Calculations on trigonal Mn2BaP2 (space group #164) with DFT-r2SCAN (remark: doubtful: it relaxed to a cell whose proportions differ from the given one's by over 8%; without LO-TO splitting) yield a highest zone-center phonon frequency of 271 cm-1. Calculations on hexagonal AlMo2 (space group #194) with SevenNet-l3i5 (machine-learned potential) yield a bulk modulus of 200 GPa. Calculations on PbCd3SSe3 (space group Pmm2) with LDA (VWN) yield a calculated smallest direct gap of 1.315 eV. With DFT-PBEsol, we obtain for tetragonal AlAgSr2 (space group #123) (remark: without LO-TO splitting) a highest zone-center phonon frequency of 176 cm-1. With WC, we obtain for SrLaAgGe (space group F-43m) (remark: doubtful) a density of states within about 0.2 eV of the Fermi level of 0.434 states/eV per atom and a mean Fermi velocity of 3.264 10⁵ m/s. With DFT-r2SCAN, we obtain for Rb2CuAgZn2Se4 (space group C2/m) (-2.4% uniaxial strain along [100], other dimensions held) an energy relative to the unstrained cell of 1.951 meV/atom and a uniaxial stress, positive in tension of -0.998 GPa. With PET-OMat-S (machine-learned potential), we obtain for tetragonal Al5NiRu4 (space group #123) a formation energy of -0.65 eV/atom. Calculations on monoclinic ZnPb3SeTe3 (space group #8) with DFT-r2SCAN yield a transverse speed of sound in a polycrystal of 1.312 km/s and an elastic Debye temperature of 135.2 K. With DFT-PBEsol, we obtain for orthorhombic Zn3MgSeS2Te (space group #38) a transverse speed of sound in a polycrystal of 2.357 km/s and an elastic Debye temperature of 276.6 K. Calculations on orthorhombic W5Ta (space group #65) (uniaxial strain ε = -3.6% along [001]) with EAM (force field) yield a volume of 15.9 Å³/atom. Calculations on tetragonal Zn2TiSi (space group #123) (+2% isotropic strain within the (001) plane) with SOGGA yield a lowest optical phonon at the zone centre (negative if imaginary) of 156.8 cm⁻¹. Calculations on Cs3SO4Br (space group P-43m) with SevenNet-0 (machine-learned potential) yield a formation energy of -1.72 eV/atom.